DFT results

Calculations on quartz-type AlAsO₄ with HSE06@PBE yield a theoretical band gap of 5.82 eV.

With r2SCAN meta-GGA, we obtain for the (110) surface of LiSc2Pt (space group Fm-3m) (9.2 Å film) a surface energy of 1.37 J/m².